Computed values

CaMnGe2O6 in C2/c
functional: r²SCAN+U
compression modulus: 101 GPa

Ca$_5$In$_2$Sb$_6$ in Pbam, No. 55
functional: HSE06
calculated E$_g$ (direct): 0.63 eV
calculated E$_{gap}$ with SO coupling: 0.54 eV
experiment: band gap 0.64 eV (orthorhombic)

InTa3O9 in P21/m
functional: r²SCAN+rVV10
crystal density: 8.60 g/cm^3
E$_{hull}$ (compound itself excluded from the hull): 55 meV per atom
cohesive energy per atom: 6.97 eV per atom

SrHfO3 in Pnma
functional: r²SCAN, averaged at 300 K, over all directions
average effective mass of holes: 3.72 m_0